HSEsol gives tetragonal Mo5Ge3 [No. 140] (-2.25% uniaxial strain along [110]) a density of states within about 0.4 eV of the Fermi level of 0.503 states/eV per atom.